Simulation summary

According to HSE06, with the vacuum from r²SCAN, the (001) surface plane of CdCaO2 [I41/amd] (against: water) has an ionisation energy by HSE06 of 4.85 eV and an electron affinity by HSE06 of 2.30 eV.